Calculated properties

## aqueous equilibrium [Ce(C2H5NO2)(OH)(H2O)5]³⁺ + C2H4NO2⁻ ⇌ [Ce(C2H5NO2)2(OH)2(H2O)4]²⁺, ligand, in any protonation state: glycinate
r2SCAN-D4/SMD//B3LYP-D4 with no outer waters results
remark: the same calculation in ωB97M-V/SMD missed its lab check; the method's mean absolute error on like measurements is 10.1 log units
base-10 logarithm of the binding constant K at 25 °C: 15.4

## reaction [Mn(NO3)(H2O)5]⁺ + NO3⁻ ⇌ [Mn(NO3)2(H2O)4] + H2O in water, ligand, in any protonation state: nitrate
LC-ωPBE-D3(BJ)/SMD//B3LYP-D4 with no outer waters results
remark: the same calculation in ωB97M-V/SMD missed its lab check; the method's mean absolute error on like measurements is 10.4 log units
base-10 logarithm of the binding constant K at 25 °C: 0.3

## the aqueous equilibrium [Ce(H2O)9]⁴⁺ + C2H6O7P2²⁻ ⇌ [Ce(C2H6O7P2)(H2O)7]²⁺ + 2 H2O, ligand, in any protonation state: 1-hydroxyethane-1,1-diphosphonate
ωB97M-V/SMD//B3LYP-D4 with 12 explicit outer waters results
remark: this method missed its lab check; the method's mean absolute error on like measurements is 2.5 log units
base-10 logarithm of the binding constant K at 25 °C: 12.3
standard molar Gibbs energy of reaction at 25 °C: -70.3 kJ/mol

## complexation reaction [Rh(H2O)6]³⁺ + C2O4²⁻ = [Rh(C2O4)(H2O)4]⁺ + 2 H2O in water, ligand, in any protonation state: oxalate
r2SCAN-D4/SMD//B3LYP-D4 with no outer waters results
remark: the same calculation in ωB97M-V/SMD missed its lab check; the method's mean absolute error on like measurements is 10.1 log units
base-10 logarithm of the binding constant K at 25 °C: 30.2

## complexation reaction [Fe(H2O)6]³⁺ + C4H5NO4²⁻ = [Fe(C4H5NO4)(H2O)3]⁺ + 3 H2O in water, ligand, in any protonation state: iminodiacetate
r2SCAN-D4/SMD//B3LYP-D4 with 12 explicit outer waters results
remark: the same calculation in ωB97M-V/SMD missed its lab check; the method's mean absolute error on like measurements is 2.9 log units; a structure keeps a stray imaginary mode
base-10 logarithm of the binding constant K at 25 °C: 20.1

## aqueous [Ga(C3H2O4)2(H2O)2]⁻ + C3H2O4²⁻ ⇌ [Ga(C3H2O4)3]³⁻ + 2 H2O, ligand, in any protonation state: malonate
LC-ωPBE-D3(BJ)/SMD//B3LYP-D4 with no outer waters results
remark: the same calculation in ωB97M-V/SMD missed its lab check; the method's mean absolute error on like measurements is 10.4 log units
base-10 logarithm of the binding constant K at 25 °C: 12.6

## [Cu(C5H7O2)(H2O)](aq) + C5H7O2⁻(aq) ⇌ [Cu(C5H7O2)2]⁻(aq) + H2O, ligand, in any protonation state: acetylacetonate
r2SCAN-D4/SMD//B3LYP-D4 with no outer waters results
remark: the same calculation in ωB97M-V/SMD missed its lab check; the method's mean absolute error on like measurements is 10.1 log units
base-10 logarithm of the binding constant K at 25 °C: 7.6

## inner-sphere complexation of [Fe(H2O)6]²⁺ with I⁻ in water to give [FeI(H2O)5]⁺ and H2O
ωB97M-V/C-PCM//B3LYP-D4 with no outer waters results
remark: the same calculation in ωB97M-V/SMD missed its lab check
base-10 logarithm of the binding constant K at 25 °C: 2.8